Computed values

a-In-Zn-O (cation ratio In:Zn = 5:1), O atom (bonded to 4 In; 2.85 Å from the defect) at interstitial H (charge -1; as a hydroxyl; nearest metals In at 2.4 Å, In at 2.6 Å, In at 2.6 Å, In at 2.9 Å and In at 3.0 Å) by HSE06 on r2SCAN geometries (remark: such values missed their lab check; a learned potential made the glass; it may ionize in a larger cell; metals trap two of the electrons, and in HSE06 such forms are almost never as stable as charge +1; includes a lasting rearrangement of the glass) → ¹⁷O quadrupole coupling constant (C_Q) -2.66 MHz
single gas-phase pair of neutral Ba and Lu atoms, head-on impact, CM-frame energies, lowest electronic state obtained by scalar-relativistic MP2 (remark: not checked against measurements) → r_min at 3 eV 2.225 Å, r_min at 30 eV 1.587 Å, r_min at 100 eV 1.269 Å, r_min at 300 eV 1.001 Å, r_min at 1000 eV 0.746 Å
InN (P6_3mc), IDB* configuration of the (10-10) inversion domain boundary by r2SCAN → excess volume per unit fault area, ΔV/A 0.058 Å
beta-Ga2O3 (C2/m), N–N defect pair (N_O–N_O), charge -1, spin 1/2, on the O site with 3 Ga at a mean 1.87 Å and the O site with 3 Ga at a mean 1.87 Å, about C2h symmetry, nucleus: O with 4 Ga at 1.88 to 2.15 Å, 2.88 Å from the atom with the most spin, mean of 4 alike by HSE06 (remark: this charge is never the stable one) → ¹⁷O principal hyperfine coupling constant (smallest in magnitude) 4.19 MHz, intermediate-magnitude principal value of the ¹⁷O hyperfine tensor 4.58 MHz, largest-magnitude principal value of the ¹⁷O hyperfine tensor 4.92 MHz, core spin-polarisation contribution to A_iso(¹⁷O) -0.25 MHz
TiAl (P4/mmm), free-standing 0.46 nm thick (111) film, indices of the four-atom cell, 2 atomic layers by RPBE on rescaled r2SCAN geometries (remark: a lower magnetic state may have been missed) → largest local magnetic moment on any atom 0.95 Bohr magnetons, minimum local magnetic moment (negative if antiparallel to the largest) 0.00 Bohr magnetons, Σμ_i over all atoms in the 4-atom cell 1.90 Bohr magnetons
Si0.5Ge0.5(100)-(2×1) with one F per dimer atom, etch step F2(g) → F (on a further Ge and a further Si) + F (on the site's own Si), with the surface's Ge-Si parted (the first reaction of F2 near the Si-Ge dimer bond of (*Ge)2(*GeF)SiF), bonded neighbors of one Ge in the initial state: F (1.74 Å), Si (2.40 Å), Si (2.41 Å), Si (2.46 Å), lateral cell area 1.22 nm² by r2SCAN+rVV10 (remark: not checked against measurements; one random arrangement of the alloy) → adsorption energy before reaction (negative if bound) -0.22 eV, reaction energy relative to the separated reactants -6.94 eV
Cu at the coincidence interface of Ru(0001) with β-Si3N4(0001), one solute atom per 1.58 nm², matched at 25:3 surface cells, rotated by 30°, Si3N4 strained by 2.6% and 2.6% by r2SCAN (remark: not checked against measurements; an idealized interface, with no sites tried inside the Si3N4; may not be fully relaxed; includes a transfer of charge that parted faces wouldn't have) → solute segregation energy to the free Si3N4 fracture surface relative to a substitutional site in bulk Ru (negative if bound) -0.18 eV
aqueous cleavage of the Si-O bond of Si(OH)3-OSO2OH (a cluster model of SiO2 in sulfuric acid) by acid hydrolysis with H3O⁺, associative attack at 1 molar etchant, with 3 more water molecules included explicitly by LC-ωPBE-D3(BJ)/SMD//B3LYP-D4 (remark: this method missed its lab check; probably too high, as the hydronium must stay beside the bond) → reactant-complex free energy at 25 °C, referenced to the free reactants 4.5 kJ/mol, G_rel of the 1st TS (forming Si–O bond, 25 °C, zero at separated reactants) 33.2 kJ/mol, Gibbs free energy change for forming the intermediate adduct from the separated reactants at 25 °C 30.4 kJ/mol, free energy of the second transition state (Si–O bond breaking and hydrogen transfer) with respect to the isolated reactants at 25 °C 29.7 kJ/mol, Gibbs free energy of the product complex relative to the separated reactants at 25 °C -0.5 kJ/mol
ordered Hf0.5Zr0.5O2 (Pc), Al dopant on a Zr site, polar orthorhombic phase, Hf and Zr in alternate (001) planes, charge +1, spin 1, about C1 symmetry, nucleus: O with 2 Hf at 2.02 to 2.21 Å and 1 Zr at 2.15 Å, 2.65 Å from the atom with the most spin by PBEsol on HSE06 geometries (remark: a lower, rearranged state exists) → a_iso(¹⁷O) -3.39 MHz, anisotropic ¹⁷O hyperfine coupling constant b (A∥ = a + 2b) -6.78 MHz, ¹⁷O quadrupole coupling constant 1.57 MHz, spin-up minus spin-down electron count in the atom's Voronoi cell 0.092 electrons
CF2 adsorbed on bare Pt(111), coverage 0.94 per nm², intact by rev-vdW-DF2 → shortest C(adsorbate)-Pt(surface) bond length 2.04 Å
low-density amorphous InGaZnO4 (4.75 g/cm³), H atom (neighbours In at 2.03 Å (which has 5 O), In at 2.07 Å (5 O), In at 2.35 Å (4 O); nearest O at 2.64 and 2.70 Å) at an O vacancy holding one H (charge +1; as H on metal; the missing O was bonded to 3 In; nearest metals In at 2.0 Å, In at 2.2 Å, In at 2.3 Å, Ga at 3.2 Å and Zn at 3.6 Å) by r2SCAN (remark: such values missed their lab check, which had only other elements; a learned potential made the glass) → NQCC C_Q for ²H 0.028 MHz, η (EFG) 0.45
sapphire (Al2O3), Mg–H defect pair (Mg_Al–H_i), charge state 0 by r2SCAN → Bader charge on a single Al atom at 2.7 Å from the defect centre 2.51 e, Bader charge on a single O atom at 2.8 Å from the defect centre -1.65 e, Bader charge on a single O atom at 2.9 Å from the defect centre -1.67 e, Bader charge on a single Al atom at 2.9 Å from the defect centre 2.51 e, Bader charge on a single Al atom at 3.6 Å from the defect centre 2.51 e, Bader charge on a single O atom at 3.6 Å from the defect centre -1.67 e
niobium on the lithium sublattice at the 180-degree (11-20) domain wall in R3c-phase LiTaO3, Y-type wall, q = +4, defect at (0.25, 0.25, 0.25) in the rhombohedral cell of the paraelectric parent, 81 Å² of wall per defect by r2SCAN on r2SCAN+rVV10 geometries (remark: not checked against measurements) → energy barrier for moving the defect-free domain wall over the same wall area 0.116 eV
amorphous HfO2 bearing 6.7 OH per nm², with adsorbed W(CO)6, 0.84 intact molecules per nm² by r2SCAN+rVV10 (remark: one small patch, and a learned potential made the glass) → net QTAIM charge of the adsorbate -0.03 e, vacuum level shift ΔE_vac due to adsorption -0.03 eV
the Si adatom on Si-terminated MnP-type IrSi(011), ideal cut, lowest-energy termination by PBEsol + transition-state theory with r2SCAN vibrations (remark: the same calculation in r2SCAN missed its lab check on pure metals' adatoms; the perfect crystal would probably distort at 0 K; the crystal distorts easily, so it may depend on the cell; may not be converged with the cell's size) → log10 of the surface mass-transport diffusivity δD (cm³/s) at 100 °C along [100], stoichiometric crystal -39.2, log10 of the surface mass-transport diffusivity δD (cm³/s) at 300 °C along [100], stoichiometric crystal -28.9, log10 of the surface mass-transport diffusivity δD (cm³/s) at 400 °C along [100], stoichiometric crystal -26.1
HN(CH3)2 adsorbed on the Mo(321) surface by detailed balance with unit sticking on RPBE//rev-vdW-DF2 (remark: the same calculation in rev-vdW-DF2 missed its lab check on binding energies) → log10 of the desorption rate constant in s⁻¹ at 200 °C 9.9, log10 of the desorption rate constant in s⁻¹ at 300 °C 11.0, log10 of the desorption rate constant in s⁻¹ at 400 °C 11.7
substrate-free ZrO2 film 8 cation layers thick, cut parallel to the (011) plane of the monoclinic P21/c crystal, 1 O replaced by 2 Cl apiece on each surface per 38 Å² cell by r2SCAN+rVV10 (remark: not checked against measurements) → specific surface energy (mean of both faces, relative to the crystal and free HCl and H2O at 0 K) 0.61 J m-2, total energy referenced to the monoclinic (P21/c) bulk crystal and isolated HCl and H2O at T = 0 K 179.5 meV per cation, ΔE per O → 2 Cl exchange vs. the bare slab (HCl in, H2O out, negative if favorable) -2.829 eV, absolute vacuum-level difference between the two surfaces 0.00 eV, shift in bulk-based ionization potential from the bare-slab value (averaged over both surfaces) 2.45 eV
gaseous Zn(SMe)2⁺, doublet, cation of: bis(methanethiolato)zinc by ωB97X-D3(BJ) → shortest Zn–S bond length (central atom to ligand) 2.114 Å, longest Zn–S distance from the central atom to a ligand 2.276 Å, S–Zn–S angle 174 deg
gaseous AuMe(PF3), name: methyl(trifluorophosphine)gold by ωB97X-D3(BJ) → Au–C distance 2.061 Å, Au–P distance 2.226 Å, C–Au–P interatomic angle 180 deg
a-Ga-Zn-O (cation ratio Ga:Zn = 1:1), Ga atom (bonded to 4 O; 3.24 Å from the defect) at an O vacancy holding one H (charge +1; as H on metal; the missing O was bonded to 1 Ga and 3 Zn; nearest metals Zn at 1.7 Å, Zn at 1.8 Å, Zn at 2.6 Å, Ga at 3.2 Å and Ga at 3.2 Å) by LAK on r2SCAN geometries (remark: such values missed their lab check; a learned potential made the glass; includes a lasting rearrangement of the glass) → ⁷¹Ga quadrupole coupling constant (C_Q) 18.7 MHz
a-SiO2 with an OH site density of 4.1 sites/nm², reaction O-H* + Hf(NEtMe)4 → O-Hf(NEtMe)3* + HNEtMe (Hf(NEtMe)4 = tetrakis(ethylmethylamido)hafnium) at a full inhibitor layer of acetic acid (bound by AcOH + OH* → C2H3O2* + H2O; 3.4 per nm²), less one molecule per cell,, surface cell area 1.45 nm² by HSE06-D3(BJ)//r2SCAN+rVV10 (remark: not checked against measurements; one patch of a glass that a learned potential made; the slab has a lower form) → energy change of reaction from isolated reactants to adsorbed products -2.05 eV
Pca2₁ ZrO2 with 3.12% Ta on cation sites and 1.56% N on anion sites, σ = 0, Zr31TaO63N SQS (one configuration), homogeneous P reversal through P4_2/nmc by LDA (remark: the same calculation in r2SCAN+rVV10 missed its lab check; real films switch at far lower fields) → forward intrinsic coercive field (maximum-slope estimate from the switching path) 11.0 MV/cm, theoretical intrinsic coercivity from the steepest slope of the polarization-reversal path, backward 11.2 MV/cm
Ti2GeC MAX phase (P6_3/mmc), r2SCAN-relaxed structure by HSE06 → ρ₀λ product along a (constant mean free path approximation) 11.2 ×10⁻¹⁶ Ω m², (ρ₀λ)_c, constant mean free path 15.9 ×10⁻¹⁶ Ω m², ρ·λ (constant-MFP model, with ρ taken as 3/Tr σ) 12.4 ×10⁻¹⁶ Ω m²
the aqueous cleavage of the Si-N bond of Si(OSiH3)2(NH2)-NHSiH3 (a cluster model of silicon oxynitride) by F⁻, 3 further explicit waters, etchant at 1 mol/L, associative path by ωB97M-V/C-PCM//B3LYP-D4 (remark: this method missed its lab check; in ωB97M-V/SMD it lies below a neighboring minimum, so is no barrier from that side) → G_rel of the 4th TS (H transfer, 25 °C, zero at separated reactants) 49.8 kJ/mol, Gibbs free energy of TS5 (H transfer) relative to the separated reactants at 25 °C 64.2 kJ/mol
C substituting for Si at the (110) twin boundary in MnP-type NiSi, 1.47 solute atoms per nm² by RPBE (remark: not checked against measurements) → energy of segregation from the same kind of site in bulk NiSi to the most stable site (negative if bound) -0.51 eV
homogeneous gas reaction in which MoI4 and SiH2Cl2 swap ligands to yield MoClI3 and SiH2ClI by transition-state theory with Eckart tunneling on PBE0-D3(BJ)//ωB97X-D3(BJ) (remark: not checked against measurements) → log10 of the high-pressure-limit rate constant (cm³ molecule⁻¹ s⁻¹) at 100 °C -25.1, log10 of the high-pressure-limit rate constant (cm³ molecule⁻¹ s⁻¹) at 200 °C -22.9, log10 of the high-pressure-limit rate constant (cm³ molecule⁻¹ s⁻¹) at 300 °C -21.4, log10 of the high-pressure-limit rate constant (cm³ molecule⁻¹ s⁻¹) at 400 °C -20.3
single gas-phase pair of neutral B and Pb atoms, unrestricted formalism, lowest electronic state obtained by scalar-relativistic CCSD(T) (remark: unlike r2SCAN's) → net number of unpaired spins at a separation of 1.8 Å 1
single gas-phase pair of neutral Na and Xe atoms, head-on impact, CM-frame energies, lowest electronic state obtained by scalar-relativistic LDA (remark: not checked against measurements) → r_min at 1000 eV 0.523 Å
Mg-substituted Co(0001) with 25% Mg in the first atomic layer by RPBE (remark: the added element's arrangement is assumed) → E_vac − EF 3.72 eV
gaseous 1,4-di-tert-butyl-1,4-diazabutadiene (tBu-dad), C atom (bonded to N and 3 C; one of 2 alike), single molecule in vacuum by PBEsol ΔSCF on r2SCAN+rVV10 geometries → C 1s BE (vs. E_vac, one-point calibration to experiment) 291.40 eV, C 1s core-level shift with respect to C bound to 4 H atoms in gaseous CH4 0.56 eV
[Sn(NH3)3(H2O)2]²⁺(aq), roughly square pyramidal, singlet by ωB97M-V/SMD//B3LYP-D4 with no outer waters → energy of the highest occupied molecular orbital -9.509 eV, E(LUMO) (may correspond to a diffuse state) 0.595 eV, continuum solvation energy -872.1 kJ/mol, electric dipole moment with respect to the center of mass 9.54 D
NbSi2(s) formation via NbI5(g) + 13/2 Si2H6(g) → NbSi2(s) + 5/4 SiI4(g) + 39/4 SiH4(g) by RPBE//rev-vdW-DF2 (remark: this method missed its lab check, putting depositions too far uphill) → reaction energy (electronic) -2.21 eV, ΔrG at 200 °C, pi = 1 bar for every gas -3.77 eV, ΔrG at 300 °C, pi = 1 bar for every gas -4.06 eV, ΔrG at 400 °C, pi = 1 bar for every gas -4.32 eV